DFT results

Sc2TaNbO8 in Immm, no. 71 | r²SCAN (remark: doubtful: the cell and its end members may not have kept one structure) | energy of mixing from ScTaO4 and ScNbO4 in the Cmmm structure 0.096 meV/atom